Relaxed structures from a DFT study of Nb on Si's site at the C core of the 30° Shockley partial in SiC (F-43m)

They can include metastable forms and reference structures, such as a clean host or a free molecule. Learned potentials proposed many of the starting structures, and made any amorphous part.

The defect in the dipole's cell (C288NbSi287, net moment 1 μB), relaxed in r2SCAN:
576
Lattice="16.4965 -15.1155 0.7512 15.6266 15.1155 -0.6638 0 0 12.3218" pbc="T T T"
C 9.606 7.229 -0.274
Si 20.328 5.331 -0.165
C 20.293 7.206 -0.169
Si 22.053 7.82 -0.218
Si 11.401 7.853 -0.19
C 11.42 9.748 -0.169
C 16.851 2.195 -0.057
Si 13.274 2.827 -0.093
Si 18.613 2.825 -0.081
C 13.221 4.712 -0.145
C 18.563 4.707 -0.124
Si 15 5.336 -0.124
C 14.98 7.223 -0.133
Si 16.757 7.848 -0.127
C 16.759 9.735 -0.101
Si 13.214 10.37 -0.107
Si 18.528 10.361 -0.116
C 18.564 12.246 -0.067
Si 11.68 0.31 0.038
C 13.266 12.261 -0.036
Si 15.063 12.898 -0.016
C 9.983 -0.35 0.11
Si 10.034 -2.227 0.227
Si 20.635 -2.187 0.178
C 22.521 -5.333 0.317
Nb 8.229 -4.901 0.327
C 24.322 -2.759 0.333
Si 24.314 -4.681 0.387
C 8.304 -2.923 0.37
C 6.28 -5.434 0.483
Si 4.697 -2.231 0.554
Si 26.148 -2.174 0.652
C 4.733 -0.338 0.66
Si 3.045 0.32 0.746
C 31.683 -0.322 0.845
Si 29.928 0.317 0.897
C 3.237 2.21 0.916
C 26.304 -0.285 0.955
Si 5.058 2.823 0.976
Si 26.525 2.893 1.137
C 5.099 4.714 1.058
C 26.548 4.766 1.17
Si 6.905 5.32 1.188
Si 8.707 7.873 1.24
C 7.365 -0.5 1.258
C 8.784 2.144 1.316
C 24.753 2.349 1.257
C 10.523 4.702 1.326
Si 22.993 5.382 1.29
C 22.98 7.259 1.3
Si 10.567 2.811 1.383
Si 21.27 2.843 1.401
C 15.899 4.709 1.425
C 21.233 4.729 1.366
Si 12.311 5.333 1.379
Si 17.67 5.335 1.417
C 12.3 7.225 1.364
C 17.646 7.22 1.409
Si 19.414 7.845 1.388
Si 14.086 7.85 1.405
C 14.098 9.741 1.433
C 19.389 9.729 1.421
C 23.088 -0.308 1.49
Si 19.601 0.319 1.549
C 14.18 2.196 1.47
C 19.515 2.205 1.464
Si 15.95 2.823 1.472
Si 15.881 10.368 1.451
C 15.929 12.259 1.511
Si 17.714 12.895 1.502
C 12.529 -0.322 1.617
C 17.847 -0.318 1.582
Si 9.004 0.271 1.57
Si 14.285 0.311 1.581
Si 24.728 0.528 1.592
C 14.403 -12.903 1.693
Si 16.186 -12.272 1.673
C 16.233 -10.382 1.731
Si 18.02 -9.754 1.743
Si 16.229 -4.718 1.738
C 16.178 -2.834 1.688
Si 12.627 -2.204 1.708
Si 17.947 -2.203 1.683
Si 12.695 -9.737 1.779
C 12.695 -7.856 1.797
C 18.035 -7.865 1.765
Si 14.472 -7.23 1.766
Si 19.823 -7.237 1.8
C 14.454 -5.347 1.752
C 19.815 -5.347 1.78
Si 10.931 -4.719 1.829
Si 21.6 -4.711 1.828
C 10.869 -2.847 1.783
C 21.559 -2.822 1.762
Si 23.335 -2.159 1.785
C 23.416 -7.886 1.918
Si 9.145 -7.272 1.913
Si 7.344 -2.292 1.873
C 9.182 -5.39 2.031
C 25.219 -5.33 1.963
C 5.579 -2.891 2.046
Si 5.515 -4.76 2.052
Si 27.023 -4.727 2.111
Si 5.791 0.28 2.118
C 27.065 -2.833 2.187
Si 28.881 -2.216 2.263
C 2.188 -0.326 2.28
Si 0.44 0.316 2.329
C 29.031 -0.322 2.416
Si 27.297 0.323 2.504
C 5.988 2.154 2.507
C 27.38 2.225 2.646
Si 25.665 5.376 2.736
Si 7.817 2.746 2.781
Si 23.891 2.945 2.826
C 7.812 4.664 2.765
C 23.877 4.8 2.818
Si 9.605 5.321 2.839
C 9.606 7.228 2.807
C 22.164 2.226 2.941
C 13.216 4.706 2.937
Si 20.339 5.348 2.915
C 14.98 7.222 2.948
C 20.319 7.232 2.911
Si 11.4 7.854 2.891
Si 22.088 7.868 2.862
C 11.417 9.751 2.913
Si 22.223 0.332 3.041
C 11.481 2.183 2.965
C 16.856 2.198 3.022
Si 13.265 2.819 2.989
Si 18.617 2.83 2.999
C 18.572 4.716 2.955
Si 14.997 5.334 2.958
Si 16.758 7.85 2.956
C 16.76 9.739 2.984
Si 13.21 10.371 2.975
Si 18.531 10.367 2.974
C 13.257 12.263 3.047
C 18.592 12.259 3.014
C 15.194 -0.32 3.126
C 20.487 -0.309 3.117
Si 11.588 0.303 3.132
Si 16.947 0.312 3.108
Si 15.053 12.898 3.067
C 17.06 -12.905 3.202
Si 18.856 -12.274 3.214
C 13.519 -2.84 3.247
C 18.858 -2.832 3.248
Si 15.28 -2.204 3.217
C 9.79 -0.344 3.213
Si 13.531 -12.266 3.253
C 13.57 -10.377 3.303
C 18.907 -10.384 3.284
Si 20.703 -9.762 3.339
Si 15.35 -9.749 3.281
C 15.359 -7.862 3.301
Si 17.141 -7.234 3.301
C 11.807 -5.359 3.348
C 17.127 -5.348 3.287
Si 13.572 -4.722 3.298
Si 18.907 -4.719 3.303
Si 9.95 -2.216 3.317
Si 20.631 -2.194 3.263
C 10.04 -7.875 3.42
C 20.723 -7.866 3.355
Si 11.814 -7.237 3.352
Si 22.517 -7.238 3.43
C 22.523 -5.329 3.396
C 24.332 -2.749 3.409
C 6.446 -5.37 3.547
Si 8.209 -4.722 3.502
Si 24.317 -4.677 3.466
C 8.178 -2.812 3.465
Si 4.756 -2.237 3.635
Si 26.178 -2.186 3.73
C 4.944 -0.348 3.718
Si 3.142 0.306 3.81
C 31.655 -0.323 3.932
C 26.421 -0.317 4.047
Si 29.906 0.317 3.988
Si 24.774 0.526 3.957
C 3.26 2.199 3.99
Si 5.073 2.812 4.05
C 5.104 4.709 4.131
Si 26.54 2.897 4.223
C 24.783 2.342 4.343
C 26.555 4.766 4.252
Si 6.907 5.319 4.265
Si 8.707 7.873 4.32
C 8.75 2.127 4.416
C 10.515 4.692 4.409
C 21.233 4.731 4.446
Si 22.991 5.39 4.376
C 12.298 7.222 4.444
C 22.981 7.259 4.379
C 14.181 2.194 4.548
C 19.512 2.206 4.544
Si 10.552 2.796 4.471
Si 21.266 2.846 4.484
C 15.901 4.71 4.505
Si 12.308 5.329 4.46
Si 17.674 5.337 4.496
C 17.652 7.222 4.489
Si 14.085 7.849 4.486
Si 19.424 7.849 4.465
C 14.097 9.74 4.513
C 19.418 9.729 4.491
Si 15.88 10.369 4.532
C 23.198 -0.272 4.596
Si 14.285 0.308 4.643
Si 19.59 0.32 4.639
Si 15.952 2.824 4.55
C 15.93 12.259 4.587
Si 17.715 12.898 4.574
C 12.532 -0.329 4.665
C 17.839 -0.318 4.666
C 14.396 -12.903 4.774
Si 16.181 -12.27 4.754
C 16.232 -10.381 4.812
Si 18.019 -9.751 4.824
C 18.036 -7.862 4.845
Si 14.474 -7.231 4.847
C 14.458 -5.348 4.837
Si 16.23 -4.719 4.821
C 10.858 -2.86 4.835
C 16.177 -2.835 4.771
C 21.576 -2.809 4.842
Si 12.616 -2.213 4.773
Si 17.945 -2.203 4.766
Si 8.93 0.264 4.822
Si 12.699 -9.737 4.862
C 12.699 -7.857 4.88
Si 19.824 -7.234 4.881
C 19.819 -5.342 4.86
Si 10.896 -4.738 4.884
Si 21.607 -4.704 4.908
Si 23.364 -2.141 4.872
C 23.416 -7.886 4.996
Si 9.136 -7.252 4.965
C 9.127 -5.386 4.974
C 25.217 -5.33 5.044
Si 5.56 -4.766 5.115
Si 7.33 -2.288 5.113
Si 27.02 -4.727 5.197
C 5.571 -2.899 5.157
C 27.059 -2.834 5.281
C 2.2 -0.323 5.325
Si 28.874 -2.21 5.352
Si 0.448 0.316 5.385
Si 5.718 0.296 5.371
C 29.007 -0.316 5.519
Si 27.251 0.334 5.604
C 5.955 2.179 5.606
C 7.337 -0.485 5.684
C 27.381 2.226 5.732
C 7.806 4.673 5.846
Si 25.66 5.383 5.811
Si 7.797 2.762 5.871
Si 23.896 2.906 5.895
C 23.882 4.78 5.892
Si 9.603 5.323 5.92
C 9.605 7.229 5.887
Si 22.088 7.861 5.937
C 11.498 2.185 6.043
C 22.161 2.228 6.016
C 13.22 4.71 6.016
C 18.571 4.715 6.036
Si 15 5.336 6.038
Si 20.338 5.346 5.995
C 14.982 7.224 6.028
C 20.319 7.227 5.991
Si 16.761 7.85 6.034
Si 11.4 7.853 5.971
C 11.419 9.748 5.992
Si 18.539 10.363 6.044
Si 22.258 0.344 6.103
C 16.853 2.197 6.104
Si 13.272 2.824 6.067
Si 18.616 2.83 6.08
C 16.764 9.737 6.06
Si 13.211 10.37 6.054
C 18.564 12.248 6.095
C 13.265 12.262 6.125
Si 15.062 12.899 6.145
C 15.176 -0.32 6.208
C 20.504 -0.303 6.18
Si 11.669 0.3 6.2
Si 16.937 0.311 6.19
C 17.063 -12.904 6.277
Si 13.53 -12.268 6.337
Si 18.86 -12.274 6.289
C 13.505 -2.838 6.325
C 18.862 -2.83 6.326
Si 15.271 -2.204 6.296
Si 20.635 -2.187 6.339
C 9.974 -0.364 6.274
C 13.572 -10.379 6.385
C 18.908 -10.385 6.359
Si 15.351 -9.75 6.362
Si 20.705 -9.766 6.416
C 15.363 -7.864 6.381
C 20.724 -7.869 6.434
Si 11.806 -7.234 6.428
Si 17.143 -7.234 6.382
C 11.786 -5.354 6.417
C 17.132 -5.347 6.367
Si 13.559 -4.72 6.372
Si 18.91 -4.717 6.383
Si 9.991 -2.251 6.388
C 10.03 -7.858 6.489
Si 22.517 -7.24 6.51
C 22.521 -5.333 6.477
Si 8.249 -4.813 6.525
Si 24.314 -4.681 6.548
C 8.271 -2.993 6.523
C 24.322 -2.759 6.494
C 6.458 -5.389 6.622
Si 4.699 -2.23 6.714
Si 26.148 -2.174 6.813
C 4.733 -0.336 6.822
Si 3.046 0.321 6.908
C 31.682 -0.321 7.007
C 26.304 -0.285 7.116
Si 29.928 0.317 7.058
C 3.236 2.211 7.077
Si 5.058 2.823 7.137
C 5.098 4.714 7.22
Si 26.526 2.889 7.296
C 26.551 4.759 7.326
Si 6.904 5.321 7.349
C 7.367 -0.497 7.421
C 24.753 2.349 7.418
Si 22.994 5.388 7.449
Si 8.707 7.873 7.401
C 8.784 2.146 7.477
Si 10.566 2.811 7.543
C 10.523 4.702 7.487
C 21.235 4.731 7.526
Si 12.311 5.333 7.54
C 12.3 7.225 7.524
C 22.985 7.258 7.459
Si 19.427 7.85 7.542
C 14.18 2.195 7.631
C 19.516 2.206 7.624
Si 15.951 2.824 7.632
Si 21.271 2.845 7.561
C 15.901 4.711 7.586
Si 17.674 5.338 7.576
C 17.654 7.224 7.569
Si 14.086 7.851 7.565
C 14.098 9.742 7.592
C 19.424 9.732 7.565
Si 15.88 10.369 7.608
C 17.847 -0.317 7.742
C 23.088 -0.308 7.651
Si 9.002 0.272 7.73
Si 14.283 0.31 7.741
Si 19.602 0.32 7.71
C 15.929 12.26 7.672
Si 17.713 12.897 7.66
Si 16.186 -12.272 7.834
C 16.179 -2.834 7.847
Si 17.948 -2.202 7.843
C 12.526 -0.325 7.778
Si 24.728 0.528 7.753
C 14.403 -12.903 7.855
C 16.234 -10.382 7.893
Si 18.02 -9.754 7.904
Si 12.697 -9.74 7.938
C 18.036 -7.865 7.926
Si 14.475 -7.232 7.924
C 14.462 -5.349 7.906
C 19.815 -5.347 7.942
Si 16.233 -4.718 7.896
C 10.859 -2.854 7.938
C 21.559 -2.822 7.923
Si 12.617 -2.209 7.864
Si 23.335 -2.158 7.946
C 12.7 -7.86 7.953
Si 9.141 -7.252 8.048
Si 19.823 -7.237 7.961
C 9.132 -5.383 8.043
Si 10.901 -4.734 7.966
Si 21.601 -4.711 7.989
Si 7.356 -2.296 7.998
C 23.415 -7.885 8.079
C 25.219 -5.33 8.124
Si 5.567 -4.759 8.172
C 5.587 -2.889 8.202
Si 27.022 -4.726 8.272
C 27.064 -2.833 8.349
Si 5.796 0.278 8.277
Si 28.881 -2.216 8.424
C 2.188 -0.325 8.441
Si 0.44 0.316 8.49
C 29.03 -0.322 8.577
Si 27.297 0.323 8.666
C 5.988 2.154 8.668
C 27.38 2.225 8.808
Si 7.817 2.747 8.94
C 7.812 4.664 8.926
Si 25.669 5.372 8.885
Si 23.891 2.947 8.987
C 23.878 4.803 8.978
Si 9.606 5.321 9
C 9.606 7.229 8.967
Si 22.091 7.869 9.012
C 11.482 2.184 9.126
C 22.164 2.226 9.101
Si 13.266 2.819 9.149
C 13.217 4.707 9.097
C 18.573 4.717 9.116
Si 14.998 5.334 9.118
Si 20.34 5.349 9.074
C 14.981 7.223 9.108
C 20.322 7.233 9.072
Si 16.759 7.85 9.112
Si 11.4 7.855 9.051
C 16.762 9.74 9.135
C 11.417 9.751 9.073
Si 13.21 10.371 9.135
Si 18.535 10.368 9.113
Si 22.223 0.332 9.201
C 16.856 2.199 9.183
Si 18.618 2.831 9.159
C 13.257 12.264 9.208
C 18.595 12.259 9.171
Si 15.053 12.898 9.227
C 15.195 -0.319 9.286
C 20.487 -0.309 9.278
Si 11.589 0.304 9.292
Si 16.948 0.313 9.268
C 17.06 -12.904 9.364
Si 13.531 -12.266 9.414
Si 18.856 -12.273 9.375
C 18.907 -10.384 9.446
Si 15.35 -9.749 9.442
C 17.127 -5.347 9.448
Si 13.579 -4.721 9.443
C 13.521 -2.839 9.402
C 18.858 -2.832 9.408
Si 15.281 -2.203 9.374
Si 20.631 -2.194 9.424
C 9.793 -0.343 9.373
C 13.57 -10.376 9.465
Si 20.703 -9.761 9.5
C 15.36 -7.861 9.462
C 20.723 -7.866 9.516
Si 11.819 -7.238 9.502
Si 17.141 -7.233 9.463
C 11.821 -5.359 9.479
Si 18.907 -4.718 9.464
Si 9.954 -2.214 9.468
C 10.047 -7.882 9.552
Si 22.517 -7.238 9.591
C 22.523 -5.329 9.558
Si 8.223 -4.728 9.556
Si 24.317 -4.677 9.627
C 8.183 -2.816 9.607
C 24.332 -2.749 9.57
C 6.457 -5.369 9.704
Si 4.759 -2.238 9.784
Si 26.177 -2.185 9.891
C 4.945 -0.349 9.878
Si 3.143 0.305 9.97
C 31.654 -0.323 10.093
Si 29.906 0.318 10.149
Si 24.774 0.527 10.118
C 26.42 -0.317 10.208
C 3.261 2.198 10.15
Si 5.073 2.812 10.21
C 5.105 4.708 10.293
Si 26.539 2.9 10.384
C 26.553 4.771 10.412
Si 6.907 5.319 10.426
C 24.782 2.343 10.504
Si 22.993 5.389 10.537
C 22.984 7.27 10.542
Si 8.707 7.874 10.48
C 8.75 2.127 10.577
Si 10.553 2.797 10.631
Si 21.267 2.845 10.644
C 10.516 4.693 10.57
C 21.233 4.732 10.607
Si 12.308 5.329 10.62
C 12.298 7.222 10.604
C 17.647 7.22 10.648
Si 14.086 7.849 10.645
Si 19.415 7.843 10.619
C 19.393 9.725 10.637
C 14.183 2.196 10.709
C 19.512 2.206 10.705
Si 15.952 2.824 10.711
C 15.9 4.71 10.666
Si 17.671 5.335 10.656
C 14.099 9.74 10.672
Si 15.882 10.368 10.687
C 15.931 12.259 10.746
Si 17.717 12.896 10.732
C 12.537 -0.324 10.825
C 17.839 -0.317 10.827
C 23.198 -0.271 10.757
Si 14.289 0.311 10.803
Si 19.59 0.319 10.8
C 14.396 -12.902 10.936
Si 16.181 -12.27 10.915
C 16.177 -2.833 10.93
Si 12.628 -2.205 10.929
Si 17.945 -2.202 10.926
C 16.231 -10.38 10.974
Si 18.018 -9.75 10.985
Si 12.698 -9.734 11.022
C 12.697 -7.853 11.039
C 18.035 -7.861 11.007
Si 14.474 -7.229 11.008
Si 19.824 -7.234 11.042
C 9.225 -5.417 10.959
C 14.455 -5.346 10.994
C 19.819 -5.341 11.022
Si 10.949 -4.728 11.01
Si 16.23 -4.718 10.981
C 10.871 -2.852 10.99
C 21.576 -2.808 11.003
Si 23.364 -2.14 11.033
Si 8.936 0.267 10.979
Si 9.158 -7.281 11.092
Si 21.607 -4.704 11.07
C 23.416 -7.886 11.157
C 25.218 -5.33 11.205
Si 5.52 -4.765 11.246
Si 7.328 -2.286 11.241
C 5.573 -2.902 11.316
Si 27.021 -4.727 11.358
C 27.06 -2.834 11.442
Si 28.874 -2.21 11.513
C 2.2 -0.324 11.485
Si 0.448 0.316 11.546
Si 5.716 0.295 11.53
C 29.006 -0.315 11.68
C 7.338 -0.488 11.843
Si 27.25 0.336 11.766
C 5.956 2.177 11.767
C 27.38 2.23 11.894
Si 7.798 2.762 12.032
C 7.806 4.673 12.007
Si 25.66 5.384 11.973
Si 23.896 2.905 12.056
C 23.882 4.782 12.053
Si 9.603 5.323 12.081
C 11.501 2.19 12.205
C 22.161 2.228 12.177
C 20.504 -0.303 12.341
Si 22.258 0.344 12.264
C 17.063 -12.905 12.438
Si 18.86 -12.275 12.45
C 15.177 -0.319 12.37
Si 16.937 0.31 12.351
Si 13.53 -12.266 12.498
C 13.57 -10.376 12.546
C 18.908 -10.385 12.52
Si 15.35 -9.748 12.524
C 15.36 -7.861 12.543
Si 17.141 -7.233 12.544
C 17.128 -5.346 12.529
Si 13.563 -4.716 12.534
Si 18.908 -4.717 12.545
C 13.508 -2.834 12.486
C 18.861 -2.83 12.487
Si 15.274 -2.203 12.457
Si 20.705 -9.766 12.576
C 20.724 -7.869 12.595
Si 11.809 -7.229 12.591
C 11.784 -5.347 12.579
C 10.027 -7.846 12.65
Si 22.517 -7.24 12.671
